{"formula": "W2FeB2", "sg": "Immm, #71", "xc": "DFT-r2SCAN", "formation energy per atom [eV/atom]": -0.4}
{"formula": "Cu3In", "sg": "P63/mmc, #194", "xc": "DFT-r2SCAN", "formation energy per atom [eV/atom]": 0.0}